Computed values

We ran ωB97M-V//ωB97X-D3(BJ) on the gas-phase dissociative ionization e⁻ + SnF4(OMe2) → SnF4 + Me2O⁺ + 2 e⁻ (remark: not checked against measurements) and found that its thermochemical threshold E$_{th}$(0 K) is 10.65 eV.

We ran PBEsol (partly with r²SCAN force constants) + T-matrix and Boltzmann transport on a zinc interstitial defect (Zn$_{i}$) in silicon (Si) (charge +1, 1 unpaired electron, no free-carrier scattering) (remark: the same calculation in r2SCAN missed its lab check on dopants that give free carriers; leaves out scattering by the defect's spin or reorientation) and found that its critical defect concentration for a 10% drop in κ$_L$ at 300 K is 4.2e+18 cm^-3 and its critical defect concentration for a 50% drop in κ$_L$ at 300 K is 9.7e+19 cm^-3.